DFT results

Q: What does MACE-MPA-0 (machine-learned potential) give for rhombohedral BaSrLaRuO₆ (R3) (uniaxial strain ∥ [112̄0]: +3%) (remark: not the ground state; without LO-TO splitting)?
A: The ω_max(Γ) is 685 1/cm.

Task: estimate the DFT (r2SCAN) result for cubic Ba₆ZrSe₈ (Fm3̄m) (remark: without LO-TO splitting).
Answer: ω_max(Γ) 168 1/cm

Task: estimate the hybrid DFT (HSE06) result for C11b Ti₂Pd (+0.75% isotropic strain within the (110) plane) (remark: without LO-TO splitting).
Answer: ω_max(Γ) 323 1/cm

Q: What does PET-OMat-S (machine-learned potential) give for orthorhombic ReMoB₂ (Amm2) (remark: without LO-TO splitting)?
A: The ω_max(Γ) is 711 1/cm.

Task: estimate the DFT (r2SCAN) result for rhombohedral CdGaAsS (R3m) (remark: without LO-TO splitting).
Answer: ω_max(Γ) 315 1/cm

Q: What does DFT (PBEsol) give for trigonal CsSrBiBr₆ (P312) (-0.8% isotropic strain within the (112̄0) plane) (remark: without LO-TO splitting)?
A: The ω_max(Γ) is 160 1/cm.

Task: estimate the SevenNet-l3i5 (machine-learned potential) result for monoclinic Ba₃SrAu₂O₄Br₂ (Cm) (remark: without LO-TO splitting).
Answer: ω_max(Γ) 534 1/cm

Task: estimate the GFN1-xTB (tight binding) result for tetragonal ZnGa₆SiN₈ (P4̄2m) (remark: without LO-TO splitting).
Answer: ω_max(Γ) 650 1/cm

Task: estimate the MACE-MPA-0 (machine-learned potential) result for CsNaLi2Sn2S4 (Cm) (remark: without LO-TO splitting).
Answer: ω_max(Γ) 413 1/cm

Q: What does hybrid DFT (HSE06) give for monoclinic Ta₅Cu (C2/m) (remark: without LO-TO splitting)?
A: The ω_max(Γ) is 180 1/cm.

Q: What does EAM (force field) give for trigonal PtAgCu (P3m1) (remark: without LO-TO splitting)?
A: The ω_max(Γ) is 207 1/cm.

Q: What does rVV10 give for monoclinic As₄S₅ (P2₁/m) (at 1 GPa) (remark: without LO-TO splitting)?
A: The ω_max(Γ) is 352 1/cm.

Q: What does MACE-MPA-0 (machine-learned potential) give for B2AsSb (R3m) (remark: without LO-TO splitting)?
A: The ω_max(Γ) is 512 1/cm.

Task: estimate the PET-MAD-S 1.6 (machine-learned potential) result for tetragonal Sc₂InYN₄ (P4mm) (remark: without LO-TO splitting).
Answer: ω_max(Γ) 608 1/cm

Task: estimate the HSEsol result for CaCuPtSi2 (I-4m2) (+2.4% biaxial strain in the (001) plane) (remark: without LO-TO splitting).
Answer: ω_max(Γ) 396 1/cm

Q: What does rigid-ion Morse (force field) give for trigonal Ca₂SrO₃ (P3̄m1) (remark: without LO-TO splitting)?
A: The ω_max(Γ) is 542 1/cm.